MgO (Fm-3m), interstitial P
functional: DD-RSH-CAM
remark: the guest may have taken a host atom's site; this charge state isn't settled
r_min(P–Mg), charge state q = -3: 2.28 Å